Simulation summary

formula	symmetry	system	method	remark	result
(10-10)-oriented trigonal Ti3Co2Cu surface	P-3m1, no. 164	thickness t = 10.9 Å	DFT-r2SCAN	doubtful	density of states within about 0.2 eV of the Fermi energy 0.699 states/eV per atom; electron spin polarization in an energy window around E_F 12.10 %; maximum atom-resolved spin moment 1.536 μB
(001)-oriented orthorhombic ZrPdSn surface	Pnma, no. 62	thickness t = 11.8 Å	HSE12s	-	density of states within about 0.2 eV of the Fermi energy 0.615 states/eV per atom
CaIrP	-	(100) surface slab, about 8 Å thick, orientation given in the ordered crystal's axes, with strontium in place of the outermost calcium	DFT-PBEsol	-	density of states within about 0.2 eV of the Fermi energy 0.460 states/eV per atom; electron spin polarization in an energy window around E_F 5.82 %; maximum atom-resolved spin moment 0.012 μB
Hf2ZnSi	-	(010) surface slab, about 9 Å thick, orientation given in the ordered crystal's axes, with gallium in place of the outermost zinc	DFT-r2SCAN	-	density of states within about 0.2 eV of the Fermi energy 0.598 states/eV per atom
tetragonal AgCu	P4/mmm, no. 123	-	DFT-HSE06	-	density of states within about 0.2 eV of the Fermi energy 0.258 states/eV per atom
(100)-oriented tetragonal Sr2Ca2Mg surface	I4/mmm, no. 139	thickness t = 4.2 Å	DFT-r2SCAN	doubtful	density of states within about 0.2 eV of the Fermi energy 1.435 states/eV per atom
hexagonal VIr3	P63/mmc, no. 194	-	r²SCAN+SOC	-	density of states within about 0.2 eV of the Fermi energy 0.379 states/eV per atom
(100)-oriented tetragonal Ag8Sb surface	I4/mmm, no. 139	thickness t = 4.3 Å	DFT-HSE06	-	density of states within about 0.2 eV of the Fermi energy 0.369 states/eV per atom